1. rhombohedral InAuSTe (R3m, #160): DFT (PBEsol) (remark: doubtful) ⟨vF⟩ 3.540 10⁵ m/s
2. trigonal AlGa7Te3Se5 (P3m1, #156), (0001) plane strained biaxially by -1.5%: r2SCAN meta-GGA theoretical Eg (direct) 1.304 eV
3. monoclinic ZrNbSe2Te2 (Cm, #8): rev-vdW-DF2 average DOS within approximately ±0.2 eV of the Fermi level 0.557 states/eV per atom
4. monoclinic Ni4Au5 (C2/m, #12): DFT (PBEsol) E_form 0.1 eV atom⁻¹
5. CH3N3O2Se (P-1): HSE06+BSE binding energy of the first direct exciton 3.274 eV, excitation energy of the lowest-lying bright excitonic state 3.103 eV
6. Ba4ZnO5 (I4): r2SCAN meta-GGA theoretical Eg (direct) 2.911 eV
7. orthorhombic Pt5Mn (Cmmm, #65): MACE-MPA-0 (machine-learned potential) VRH shear modulus G 76.76 GPa, polycrystalline Young's modulus (Hill) 207.5 GPa, ν (Hill average) 0.352, polycrystalline P-wave velocity 4.250 km/s, polycrystalline transverse sound velocity 2.033 km/s, Debye temperature ΘD from the average sound velocity 273.8 K
8. monoclinic Bi2SrO4 (C2/m, #12), (100) plane strained biaxially by -2%: MACE-MPA-0+D3(BJ) (machine-learned potential) E(ε) − E(0) 4.002 meV per atom, average in-plane stress (tensile positive) -1.781 GPa
9. monoclinic Si5Ge6C (Pm, #6), at a pressure of 1.5 GPa: GFN1-xTB (tight binding) average volume per atom 21 Å3/atom
10. wurtzite-derived Mg2PN3, under uniaxial strain of +1.5% in the [001] direction, other dimensions fixed: HSE06 hybrid DFT average distance from each atom to its closest neighbor 1.778 angstrom, shortest Mg–neighbor distance in the first coordination shell 2.074 angstrom, distance from Mg to its farthest first-shell neighbor 2.136 angstrom
11. tetragonal Bi2LaO4I (P4/mmm, #123): r2SCAN meta-GGA VRH shear modulus G 35.43 GPa, polycrystalline Young's modulus (Hill) 90.09 GPa, elastic stiffness c11 152.8 GPa, elastic stiffness c12 70.46 GPa, elastic stiffness c13 31.14 GPa
12. trigonal Al3SbAs2 (P-3m1, #164), P-3m1 ordering, 17% unlike pairs: HSE06 hybrid DFT (remark: doubtful: it includes the strain energy of another functional's geometry) E_form -0.2 eV atom⁻¹
13. monoclinic Sn4PbO9 (C2, #5): r2SCAN meta-GGA average volume per atom 16 Å3/atom
14. rhombohedral HfCdF6 (R-3, #148), constrained to the CoHfF6 lattice: HSE06+BSE binding energy of the first direct exciton 2.227 eV, excitation energy of the lowest-lying bright excitonic state 6.973 eV, refractive index n at 589 nm with electron-hole interaction 1.564
15. cubic Zn4P6N12S (I-43m, #217), uniaxial strain ∥ [111]: -1.5%: r2SCAN meta-GGA a-axis lattice constant 8.148 angstrom, mass density 3.977 g/cc, average distance from each atom to its closest neighbor 1.722 angstrom, shortest P–neighbor distance in the first coordination shell 1.622 angstrom, distance from P to its farthest first-shell neighbor 1.628 angstrom, average Poisson strain 0.373 % [experimental value: unstrained Zn4P6N12S (cubic, I-43m): a = 8.204 Å; unstrained Zn4P6N12S (cubic, I-43m): density = 3.86 g/cm³ (X-ray density from lattice parameter)]
16. triclinic C18H10Cl2 (P-1, #2), at a pressure of 2 GPa: HISS theoretical Eg 1.8 eV